Relaxed structures from a DFT study of CHF3 adsorbed on hydroxylated bixbyite In2O3(111), with 3.4 bridging OH per nm²

They can include metastable forms and reference structures, such as a clean host or a free molecule. Learned potentials proposed many of the starting structures, and made any amorphous part.

A slab (CF3H13In48O78), relaxed in r2SCAN+rVV10 with the first 49 atoms held:
143
Lattice="14.3236 0 0 -7.1618 12.4046 0 0 0 28" pbc="T T F"
H 4.276 0.312 5.001
H 11.913 3.546 5
H 5.291 8.563 5
H 0.086 6.326 5.257
H -1.729 9.163 5.256
H 1.632 9.319 5.257
O 4.125 0.157 5.938
O 12.12 3.493 5.937
O 5.232 8.755 5.94
O -0.043 6.332 6.211
O 1.694 9.202 6.211
O -1.659 9.272 6.21
O 3.449 5.996 6.622
O -3.696 6.417 6.621
O 0.241 12.394 6.621
O 8.838 3.029 6.812
O 5.363 3.233 6.812
O 7.277 6.14 6.812
O 10.528 0.131 6.859
O 2.008 3.218 6.858
O 8.942 9.053 6.859
In -1.904 5.331 7.169
In 3.492 8.091 7.17
In -1.595 11.385 7.169
In 3.666 1.933 7.328
In 7.031 1.986 7.265
In 10.812 2.209 7.328
In 9.084 5.096 7.264
In 5.364 5.319 7.264
In 7 8.26 7.328
In -0.003 8.269 7.389
In 1.7 5.216 7.525
In -3.497 8.32 7.525
In 1.79 11.269 7.525
In 0.347 2.245 7.673
In -5.394 10.978 7.673
In 5.04 11.583 7.672
O 1.87 0.644 7.817
O 12.826 1.298 7.816
O 6.782 10.46 7.818
O -0.257 4.351 8.133
O 3.517 10.007 8.134
O -3.268 10.448 8.133
O 5.279 0.783 8.196
O 11.002 4.181 8.196
O 5.197 7.437 8.195
O -1.653 7.294 8.305
O 1.667 7.327 8.305
O -0.021 10.185 8.306
O 7.313 2.244 9.328
O 5.447 4.945 9.327
O 8.719 5.21 9.327
O 10.551 1.842 9.526
O 3.479 2.342 9.526
O 7.448 8.215 9.524
O 1.94 4.883 9.69
O -3.907 8.279 9.69
O 1.956 11.647 9.688
O 0.291 2.02 9.848
O -5.559 11.139 9.848
O 5.263 11.647 9.847
In 2.056 0.872 10.17
In 5.415 1.283 10.207
In 12.536 1.344 10.17
In 10.502 4.048 10.207
In 5.56 7.07 10.204
In 6.888 10.185 10.163
In 0.001 4.138 10.314
In -3.581 10.332 10.314
In 3.571 10.338 10.309
In 7.16 4.131 10.363
In 8.759 1.198 10.465
In 3.817 4.216 10.462
In 1.783 6.929 10.454
In 8.903 6.987 10.46
In -2.058 7.392 10.456
In 0.265 10.489 10.457
O -0.293 6.25 10.776
O 1.89 9.027 10.774
O -1.606 9.529 10.774
O -1.933 3.385 10.948
O 5.193 9.04 10.939
O -3.265 12.383 10.948
O 6.874 0.048 11.134
O 10.838 5.932 11.133
O 3.761 6.424 11.13
O 5.598 3.044 11.378
O 8.886 3.327 11.375
O 6.992 6.03 11.37
O 12.651 0.936 12.314
O 1.651 0.975 12.315
O 7.187 10.478 12.311
O 9.13 0.844 12.468
O 0.269 3.944 12.49
O 3.329 4.072 12.466
O 9.014 7.485 12.465
O -3.883 10.197 12.492
O 3.603 10.666 12.48
O 1.488 6.988 12.805
O -1.866 7.621 12.807
O 0.365 10.204 12.803
In -0.345 6.03 12.957
In 2.11 9.096 12.956
In -1.77 9.686 12.955
In -1.691 3.051 13.111
In 5.361 9.431 13.091
In -3.672 12.343 13.111
In 7.161 12.401 13.217
In 7.327 0.004 13.33
In 3.486 6.052 13.322
In 10.654 6.345 13.327
In 8.964 2.947 13.45
In 7.293 6.279 13.435
In 10.836 0.173 13.468
In 1.895 2.931 13.469
In 5.235 3.172 13.453
In 8.748 9.295 13.469
O -2.004 5.053 13.773
O 3.796 8.141 13.76
O -1.786 11.611 13.775
O 7.05 2.123 13.888
O 8.963 5.045 13.886
O 5.467 5.251 13.906
O 3.679 1.838 14.039
O 10.893 2.265 14.037
O 6.894 8.29 14.05
O 0.031 1.939 14.405
O -5.504 11.399 14.407
O 5.462 11.45 14.392
O 2.174 4.79 14.69
O -4.122 8.12 14.699
O 1.93 11.89 14.687
H 5.495 11.261 15.336
H -0.109 1.944 15.358
H -5.436 11.511 15.361
H 2.329 4.799 15.639
H 5.388 7.605 15.611
H -4.234 7.983 15.643
H 1.877 11.982 15.642
C 4.911 7.935 16.531
F 4.689 9.271 16.488
F 3.73 7.333 16.734
F 5.683 7.697 17.602

A slab (CF3H13In48O78), relaxed in r2SCAN+rVV10 with the first 49 atoms held:
143
Lattice="14.3236 0 0 -7.1618 12.4046 0 0 0 28" pbc="T T F"
H 4.276 0.312 5.001
H 11.913 3.546 5
H 5.291 8.563 5
H 0.086 6.326 5.257
H -1.729 9.163 5.256
H 1.632 9.319 5.257
O 4.125 0.157 5.938
O 12.12 3.493 5.937
O 5.232 8.755 5.94
O -0.043 6.332 6.211
O 1.694 9.202 6.211
O -1.659 9.272 6.21
O 3.449 5.996 6.622
O -3.696 6.417 6.621
O 0.241 12.394 6.621
O 8.838 3.029 6.812
O 5.363 3.233 6.812
O 7.277 6.14 6.812
O 10.528 0.131 6.859
O 2.008 3.218 6.858
O 8.942 9.053 6.859
In -1.904 5.331 7.169
In 3.492 8.091 7.17
In -1.595 11.385 7.169
In 3.666 1.933 7.328
In 7.031 1.986 7.265
In 10.812 2.209 7.328
In 9.084 5.096 7.264
In 5.364 5.319 7.264
In 7 8.26 7.328
In -0.003 8.269 7.389
In 1.7 5.216 7.525
In -3.497 8.32 7.525
In 1.79 11.269 7.525
In 0.347 2.245 7.673
In -5.394 10.978 7.673
In 5.04 11.583 7.672
O 1.87 0.644 7.817
O 12.826 1.298 7.816
O 6.782 10.46 7.818
O -0.257 4.351 8.133
O 3.517 10.007 8.134
O -3.268 10.448 8.133
O 5.279 0.783 8.196
O 11.002 4.181 8.196
O 5.197 7.437 8.195
O -1.653 7.294 8.305
O 1.667 7.327 8.305
O -0.021 10.185 8.306
O 7.313 2.245 9.328
O 5.446 4.945 9.328
O 8.719 5.212 9.328
O 10.55 1.842 9.526
O 3.48 2.344 9.525
O 7.447 8.217 9.525
O 1.94 4.882 9.691
O -3.907 8.278 9.689
O 1.957 11.645 9.691
O 0.29 2.021 9.848
O -5.559 11.14 9.848
O 5.261 11.647 9.847
In 2.056 0.873 10.165
In 5.417 1.282 10.204
In 12.535 1.345 10.17
In 10.501 4.049 10.206
In 5.561 7.071 10.206
In 6.886 10.185 10.169
In -0.003 4.139 10.312
In -3.58 10.329 10.31
In 3.573 10.338 10.314
In 7.16 4.136 10.363
In 8.759 1.199 10.464
In 3.816 4.217 10.463
In 1.785 6.927 10.456
In 8.902 6.988 10.464
In -2.059 7.392 10.456
In 0.266 10.488 10.456
O -0.293 6.252 10.773
O 1.89 9.027 10.776
O -1.604 9.53 10.775
O -1.935 3.386 10.948
O 5.19 9.037 10.947
O -3.264 12.382 10.942
O 6.873 0.047 11.134
O 10.84 5.931 11.133
O 3.762 6.419 11.135
O 5.599 3.041 11.371
O 8.885 3.328 11.375
O 6.993 6.033 11.375
O 12.651 0.943 12.314
O 1.66 0.984 12.311
O 7.181 10.486 12.31
O 9.128 0.846 12.466
O 0.264 3.947 12.486
O 3.331 4.061 12.47
O 9.022 7.488 12.465
O -3.88 10.194 12.483
O 3.607 10.666 12.49
O 1.489 6.981 12.806
O -1.863 7.622 12.805
O 0.365 10.205 12.809
In -0.347 6.031 12.954
In 2.108 9.091 12.956
In -1.77 9.687 12.956
In -1.694 3.054 13.113
In 5.36 9.415 13.111
In -3.679 12.333 13.095
In 0.002 0.001 13.213
In 7.327 0.003 13.328
In 3.497 6.054 13.331
In 10.652 6.347 13.329
In 8.96 2.952 13.449
In 5.238 3.173 13.439
In 7.284 6.29 13.448
In 10.835 0.177 13.466
In 1.885 2.933 13.466
In 8.75 9.299 13.467
O -2.006 5.055 13.775
O 3.783 8.143 13.774
O -1.792 11.614 13.781
O 7.046 2.12 13.895
O 8.957 5.048 13.889
O 5.469 5.239 13.889
O 10.889 2.268 14.038
O 6.91 8.302 14.038
O 3.686 1.83 14.059
O 0.039 1.94 14.398
O -5.493 11.41 14.392
O 5.464 11.462 14.402
O 2.182 4.776 14.69
O -4.109 8.131 14.694
O 1.927 11.901 14.698
H -5.414 11.54 15.344
H -0.038 1.946 15.358
H 5.532 11.344 15.356
H 2.28 4.763 15.646
H -4.215 8.004 15.641
H 1.867 12.069 15.643
H 3.64 1.448 16.087
F 1.95 2.257 16.808
F 2.417 0.149 17.046
C 2.974 1.383 16.953
F 3.568 1.644 18.116

A slab (CF3H13In48O78), relaxed in r2SCAN+rVV10 with the first 49 atoms held:
143
Lattice="14.3236 0 0 -7.1618 12.4046 0 0 0 28" pbc="T T F"
H 4.276 0.312 5.001
H 11.913 3.546 5
H 5.291 8.563 5
H 0.086 6.326 5.257
H -1.729 9.163 5.256
H 1.632 9.319 5.257
O 4.125 0.157 5.938
O 12.12 3.493 5.937
O 5.232 8.755 5.94
O -0.043 6.332 6.211
O 1.694 9.202 6.211
O -1.659 9.272 6.21
O 3.449 5.996 6.622
O -3.696 6.417 6.621
O 0.241 12.394 6.621
O 8.838 3.029 6.812
O 5.363 3.233 6.812
O 7.277 6.14 6.812
O 10.528 0.131 6.859
O 2.008 3.218 6.858
O 8.942 9.053 6.859
In -1.904 5.331 7.169
In 3.492 8.091 7.17
In -1.595 11.385 7.169
In 3.666 1.933 7.328
In 7.031 1.986 7.265
In 10.812 2.209 7.328
In 9.084 5.096 7.264
In 5.364 5.319 7.264
In 7 8.26 7.328
In -0.003 8.269 7.389
In 1.7 5.216 7.525
In -3.497 8.32 7.525
In 1.79 11.269 7.525
In 0.347 2.245 7.673
In -5.394 10.978 7.673
In 5.04 11.583 7.672
O 1.87 0.644 7.817
O 12.826 1.298 7.816
O 6.782 10.46 7.818
O -0.257 4.351 8.133
O 3.517 10.007 8.134
O -3.268 10.448 8.133
O 5.279 0.783 8.196
O 11.002 4.181 8.196
O 5.197 7.437 8.195
O -1.653 7.294 8.305
O 1.667 7.327 8.305
O -0.021 10.185 8.306
O 7.313 2.244 9.328
O 5.447 4.945 9.327
O 8.719 5.21 9.327
O 10.551 1.842 9.526
O 3.479 2.342 9.526
O 7.448 8.215 9.524
O 1.94 4.883 9.69
O -3.906 8.279 9.69
O 1.956 11.647 9.689
O 0.291 2.02 9.848
O -5.559 11.139 9.848
O 5.263 11.647 9.847
In 2.056 0.872 10.17
In 5.415 1.283 10.207
In 12.536 1.344 10.17
In 10.502 4.048 10.207
In 5.56 7.07 10.204
In 6.888 10.184 10.164
In 0.001 4.138 10.314
In -3.581 10.332 10.314
In 3.571 10.338 10.309
In 7.16 4.131 10.363
In 8.759 1.198 10.465
In 3.817 4.216 10.462
In 1.783 6.929 10.454
In 8.903 6.987 10.46
In -2.058 7.392 10.456
In 0.265 10.489 10.457
O -0.293 6.25 10.776
O 1.89 9.027 10.774
O -1.606 9.529 10.774
O -1.933 3.385 10.948
O 5.193 9.04 10.939
O -3.265 12.383 10.948
O 6.874 0.048 11.134
O 10.839 5.932 11.133
O 3.761 6.423 11.13
O 5.598 3.044 11.377
O 8.887 3.327 11.375
O 6.992 6.03 11.37
O 12.651 0.937 12.314
O 1.651 0.975 12.315
O 7.187 10.478 12.311
O 9.13 0.844 12.468
O 0.27 3.944 12.49
O 3.329 4.072 12.466
O 9.014 7.485 12.465
O -3.883 10.197 12.492
O 3.603 10.666 12.481
O 1.488 6.988 12.805
O -1.865 7.621 12.807
O 0.365 10.204 12.803
In -0.344 6.03 12.957
In 2.11 9.095 12.956
In -1.769 9.686 12.955
In -1.691 3.051 13.111
In 5.361 9.431 13.092
In -3.672 12.343 13.111
In 7.161 12.401 13.217
In 7.327 0.004 13.33
In 3.487 6.052 13.322
In 10.654 6.345 13.327
In 8.964 2.947 13.449
In 7.293 6.279 13.435
In 10.836 0.173 13.469
In 1.895 2.931 13.469
In 5.235 3.172 13.453
In 8.748 9.295 13.469
O -2.003 5.053 13.773
O 3.796 8.141 13.76
O -1.785 11.611 13.775
O 7.05 2.123 13.888
O 8.963 5.045 13.886
O 5.468 5.251 13.907
O 3.679 1.838 14.039
O 10.894 2.265 14.037
O 6.894 8.29 14.05
O 0.031 1.939 14.405
O -5.504 11.399 14.407
O 5.462 11.45 14.392
O 2.175 4.79 14.69
O -4.122 8.12 14.698
O 1.93 11.89 14.687
H 5.496 11.263 15.337
H -0.109 1.945 15.357
H -5.436 11.511 15.361
H 2.33 4.798 15.639
H 5.386 7.594 15.612
H -4.234 7.982 15.643
H 1.877 11.984 15.642
C 4.918 7.931 16.534
F 4.703 9.268 16.487
F 3.736 7.336 16.749
F 5.698 7.693 17.6

A slab (CF3H13In48O78), relaxed in r2SCAN+rVV10 with the first 49 atoms held:
143
Lattice="14.3236 0 0 -7.1618 12.4046 0 0 0 28" pbc="T T F"
H 4.276 0.312 5.001
H 11.913 3.546 5
H 5.291 8.563 5
H 0.086 6.326 5.257
H -1.729 9.163 5.256
H 1.632 9.319 5.257
O 4.125 0.157 5.938
O 12.12 3.493 5.937
O 5.232 8.755 5.94
O -0.043 6.332 6.211
O 1.694 9.202 6.211
O -1.659 9.272 6.21
O 3.449 5.996 6.622
O -3.696 6.417 6.621
O 0.241 12.394 6.621
O 8.838 3.029 6.812
O 5.363 3.233 6.812
O 7.277 6.14 6.812
O 10.528 0.131 6.859
O 2.008 3.218 6.858
O 8.942 9.053 6.859
In -1.904 5.331 7.169
In 3.492 8.091 7.17
In -1.595 11.385 7.169
In 3.666 1.933 7.328
In 7.031 1.986 7.265
In 10.812 2.209 7.328
In 9.084 5.096 7.264
In 5.364 5.319 7.264
In 7 8.26 7.328
In -0.003 8.269 7.389
In 1.7 5.216 7.525
In -3.497 8.32 7.525
In 1.79 11.269 7.525
In 0.347 2.245 7.673
In -5.394 10.978 7.673
In 5.04 11.583 7.672
O 1.87 0.644 7.817
O 12.826 1.298 7.816
O 6.782 10.46 7.818
O -0.257 4.351 8.133
O 3.517 10.007 8.134
O -3.268 10.448 8.133
O 5.279 0.783 8.196
O 11.002 4.181 8.196
O 5.197 7.437 8.195
O -1.653 7.294 8.305
O 1.667 7.327 8.305
O -0.021 10.185 8.306
O 7.313 2.245 9.328
O 5.447 4.945 9.328
O 8.719 5.212 9.328
O 10.551 1.843 9.525
O 3.479 2.343 9.525
O 7.448 8.215 9.524
O 1.941 4.883 9.69
O -3.907 8.28 9.691
O 1.957 11.646 9.689
O 0.291 2.021 9.848
O -5.56 11.139 9.848
O 5.262 11.646 9.847
In 2.056 0.872 10.17
In 5.415 1.282 10.207
In 12.536 1.345 10.168
In 10.502 4.05 10.207
In 5.561 7.069 10.203
In 6.887 10.183 10.164
In 0.001 4.138 10.313
In -3.579 10.334 10.312
In 3.571 10.338 10.31
In 7.16 4.133 10.363
In 8.759 1.198 10.464
In 3.817 4.216 10.463
In 1.785 6.927 10.455
In 8.903 6.988 10.463
In -2.058 7.392 10.456
In 0.266 10.488 10.456
O -0.292 6.25 10.775
O 1.891 9.026 10.775
O -1.604 9.529 10.774
O -1.934 3.387 10.947
O 5.191 9.036 10.942
O -3.265 12.384 10.948
O 6.875 0.048 11.133
O 10.837 5.934 11.135
O 3.763 6.425 11.133
O 5.598 3.043 11.375
O 8.886 3.329 11.375
O 6.993 6.032 11.372
O 12.649 0.939 12.309
O 1.649 0.973 12.314
O 7.182 10.471 12.311
O 9.132 0.844 12.465
O 0.269 3.944 12.489
O 3.327 4.073 12.465
O 9.01 7.486 12.47
O -3.879 10.199 12.486
O 3.604 10.664 12.483
O 1.491 6.983 12.808
O -1.863 7.62 12.805
O 0.367 10.204 12.805
In -0.345 6.03 12.956
In 2.109 9.091 12.956
In -1.769 9.686 12.954
In -1.691 3.051 13.111
In 5.356 9.42 13.095
In -3.673 12.341 13.113
In 7.158 12.399 13.212
In 7.329 0.003 13.328
In 3.498 6.054 13.327
In 10.653 6.345 13.33
In 8.964 2.948 13.449
In 5.235 3.165 13.449
In 7.287 6.279 13.44
In 10.837 0.174 13.467
In 1.894 2.929 13.465
In 8.757 9.302 13.467
O -2.004 5.053 13.774
O 3.789 8.145 13.779
O -1.784 11.61 13.775
O 7.052 2.12 13.888
O 8.961 5.046 13.889
O 5.471 5.239 13.893
O 3.678 1.837 14.037
O 10.893 2.266 14.038
O 6.901 8.295 14.062
O 0.029 1.938 14.401
O -5.505 11.396 14.398
O 5.463 11.454 14.391
O 2.178 4.782 14.697
O -4.115 8.124 14.689
O 1.931 11.894 14.694
H 5.541 11.323 15.343
H -0.107 1.937 15.355
H -5.458 11.462 15.359
H 2.352 4.75 15.642
H -4.187 8.04 15.643
H 1.873 12.05 15.641
H 6.598 8.568 16.083
F 8.202 9.532 16.809
C 6.909 9.156 16.952
F 6.183 10.299 17.053
F 6.798 8.507 18.109
